First-principles data

| Compound | Space group | Case | Theory | Remark | Result |
|---|---|---|---|---|---|
| baddeleyite-type HfO2 | - | defect pair of an In-for-Hf substitution and a H interstitial (In_Hf–H_i), charge +1, spin 1/2, about C1 symmetry, nucleus: H with 1 O at 0.97 Å and 1 Hf at 2.40 Å, part of the defect, 2.88 Å from the atom with the most spin | DD-PBE0 on HSE06 geometries | - | isotropic hyperfine constant a of the ¹H nucleus -0.42 MHz; ¹H dipolar hyperfine coupling T (A∥ = a_iso + 2T) 2.21 MHz; spin density integrated over the atom's Voronoi cell -0.001 electrons |
| AlMo3 | No. 223 | suspended 0.81 nm diameter [110]-oriented nanowire, 24 atoms per unit cell, composition Al6Mo18 | PBEsol on rescaled r²SCAN geometries | functionals differ widely on its moments; its moments gain little, and may vanish with more k-points | largest atomic moment, m_max 0.00 μ_B |
| beta-Si3N4 | P63/m | B on Si's site next to a vacancy of N, on the N site with 3 Si neighbours at a mean 1.73 Å, net spin 1 μB at charge -1 and 0 μB at charge -2 | DD-r²SCAN | one charge is never the lowest (negative U); the pair isn't bound at some charges; such values missed their lab check | E_abs for electron photoemission to the conduction band from q = -2 (vertical) 3.85 eV; vertical transition energy for radiative hole capture, initial charge state -2 3.10 eV |
| unpassivated In0.5Ga0.5As(110) surface | - | etch step *GaBr2 + Br2(g) → *GaBr2-Br + Br (on 1 As), where Br is shared with In (Br2 splitting its Br-Br bond; once the site has reacted with 2 Br2), 1.46 nm² supercell | r²SCAN+rVV10 | not checked against measurements; the alloy is an ordered stand-in; the reference surface relaxed to a lower form | E_ads before reaction (negative = bound) -0.37 eV; E(product) − E(separated reactants) -2.39 eV |
| ordered Ga0.5Al0.5Sb | No. 115 | Si interstitial (Si_i), ordered alloy | r²SCAN+rVV10 | - | net atomic charge of Si from Bader analysis, defect charge state +2 0.09 e; net atomic charge of Si from Bader analysis, defect charge state 0 -0.14 e; net atomic charge of Si from Bader analysis, defect charge state -1 -0.85 e |
| Ru/o-HfO2/Ru stack in short circuit ((111)-oriented Pca2_1 film, (0001)-oriented metal) | - | 6 cation planes thick, hcp Ru strained to fit the film, abrupt single-domain model, polarization counted from cubic fluorite, with 1/2 F added for each outermost cation at its top interface, polarized away from the top interface | RPBE on r²SCAN+rVV10 geometries | not checked against measurements | change in electron barrier height at the top interface relative to the stoichiometric interface 0.46 eV |
| Si0.5Ge0.5(100), with OH on each dimer's Si and H on its Ge, on alternate sides of the row | - | F atom (bonded to Si of the surface; one of 2 alike) of reacted F2 (split into 2 × F (on Si)), coverage 0.82 per nm² | r²SCAN+rVV10 | one random arrangement of the alloy; other products may be lower | adsorbate–surface F–Si bond length 1.59 Å; height above the topmost non-hydrogen atom of the adsorbate-free surface 0.5 Å |
| reaction in water in which HF, acting with HCl, cleaves the Si–O bond of a Si(OSiH3)2(OH)-OH cluster used to model SiO2 | - | associative mechanism, 3 additional explicit waters, preformed etchant complex at 1 mol/L | ωB97M-V/SMD//B3LYP-D4 | this method missed its lab check | reactant-complex free energy at 25 °C, referenced to the free reactants 21.0 kJ/mol; Gibbs free energy of the first transition state (Si-F bond formation and 3 H transfers) relative to the separated reactants at 25 °C 57.4 kJ/mol; relative Gibbs energy of the intermediate adduct (25 °C, separated reactants taken as zero) 18.9 kJ/mol; Gibbs energy at 25 °C of the second transition state, where the silicon–oxygen bond breaks, referenced to infinitely separated reactants 28.4 kJ/mol; Gibbs free energy change from the separated reactants to the product complex at 25 °C -3.8 kJ/mol |